DFT results

r2SCAN+rVV10 predicts that the band of the Si-C stretch of CH2 bonded to C and Si (one mode per cell) at the reacting site after the step Si-H* + Si(nPr)Cl3 → Si-Si(nPr)Cl2* + HCl on H–Si(100)(2×1) with one Si–H bond per dimer atom (cell area 1.2 nm²) (remark: not checked against measurements; the product may have lower forms) has an infrared intensity per cell for polarization perpendicular to the surface of 7.4 km/mol.
rev-vdW-DF2 gives the band of the Si-O stretch of O bonded to B and Si (mixed with the B-O stretch of OH bonded to B and Hf; one mode per cell) at the reacting site after the step B-O-H* + HfCl4 → B-O-HfCl3* + HCl (earlier: BCl3 binds at O-H and loses Cl as HCl, then H2O replaces the grafted group's Cl with OH, releasing HCl (twice)) on hydroxylated (101) face of α-cristobalite SiO$_{2}$ with 4.9 OH nm⁻² present as single silanols (cell area 1.6 nm²) (remark: not checked against measurements; the product may have lower forms) an infrared intensity per cell for polarization perpendicular to the surface of 0.0 km/mol.
DFT (PBEsol) predicts that the band of the symmetric N-H stretch of NH2 bonded to Hf (one mode per cell) at the reacting site before the step N-Hf(NH2)(NEtMe)2* + NH3 → N-Hf(NH2)2(NEtMe)* + HNEtMe (earlier: Hf(NEtMe)4 binds at N-H and loses NEtMe as HNEtMe, then NH3 replaces the grafted group's NEtMe with NH2, releasing HNEtMe) on β-Si$_{3}$N$_{4}$(0001) with surface densities of 6.0 nm⁻² for NH$_{2}$ and 6.0 nm⁻² for NH (cell area 1.5 nm²) (remark: not checked against measurements) has an infrared intensity per cell for polarization perpendicular to the surface of 1.7 km/mol.
DFT (PBEsol) predicts that the band of the bend of CH bonded to two C and Co (mixed with the C-C stretch of CH bonded to two C and Co; the 4th highest in wavenumber of 6 such; 2 modes per cell) at the reacting site after the step CoCp(CO)2 → Co(C5H5)(CO)* + CO* on uncovered (110) face of molybdenum (cell area 1.1 nm²) (remark: not checked against measurements; the product may have lower forms) has an infrared intensity per cell for polarization perpendicular to the surface of 0.9 km/mol.
DFT (PBEsol) gives the band of the O-H stretch of hydrogen-bonded OH bonded to Ga and In (the higher in wavenumber of 2 such; one mode per cell) at the reacting site after the step O-H* + MoO2Cl2 → O-MoO2Cl* + HCl on amorphous InGaZnO$_{4}$ surface carrying 6.9 × 10¹⁴ OH/cm² (cell area 1.2 nm²) (remark: not checked against measurements; one small patch, and a learned potential made the glass; the product may have lower forms; rough, from few k-points) a total in-plane IR intensity per cell (both components added) of 2000 km/mol.
rev-vdW-DF2 predicts that the band of the rock of CH3 bonded to N (mixed with the antisymmetric deformation of CH3 bonded to N; the higher in wavenumber of 2 such; 4 modes per cell) at the reacting site after the step Ti(NMe2)4 → Ti(NMe2)3* + NMe2* on O/Ru(0001) at θ = 1/4 ML, hcp hollow sites, (2×2) (cell area 1.0 nm²) (remark: not checked against measurements; the product may have lower forms) has an infrared intensity per cell for polarization perpendicular to the surface of 5.4 km/mol.
rev-vdW-DF2 gives the band of the rock of CH3 bonded to O (4 modes per cell) at the reacting site after the step O-H* + SiPh(OMe)3 → O-SiPh(OMe)2* + MeOH on hydroxylated α-Al2O3(0001), with 15.3 bridging OH per nm² (1.4 nm² cell) (remark: not checked against measurements; the product may have lower forms) an infrared intensity per cell for polarization perpendicular to the surface of 9.2 km/mol.
DFT (PBEsol) predicts that the band of the O-H stretch of hydrogen-bonded OH bonded to two Hf (4 modes per cell) on OH-terminated monoclinic HfO$_{2}$(001) (7.6 bridging OH nm⁻²) (cell area 1.1 nm²) (remark: not checked against measurements) has an infrared intensity per cell for polarization perpendicular to the surface of 9.7 km/mol.